DFT results

With HSE06 hybrid DFT, we obtain for Hf-site Be (BeHf) in monoclinic hafnium dioxide (charge -1, spin 1/2, about C1 symmetry, nucleus: Hf with 7 O at 2.03 to 2.24 Å, 2.24 Å from the atom with the most spin) (remark: this charge is never the stable one) a Voronoi atomic spin population ρ of -0.006 electrons, a l = 1 component of the spin population in the atom's PAW sphere of -0.001 electrons and a d-orbital spin population in the atom's PAW sphere of -0.005 electrons. Calculations on the band of the O-H stretch of OH bonded to Hf (the 2nd highest in wavenumber of 3 such; one mode per cell) at the reacting site before the step Hf-O-H* + ZnEt2 → Hf-O-ZnEt* + C2H6 (earlier: HfCl4 binds at O-H and loses Cl as HCl, then H2O replaces the grafted group's Cl with OH, releasing HCl (three times)) on α-cristobalite SiO2(101) with 4.9 single silanols per nm² (1.6 nm² cell) with DFT (PBEsol) (remark: such values missed their lab check in r2SCAN+rVV10) yield a harmonic wavenumber of 3752 cm⁻¹.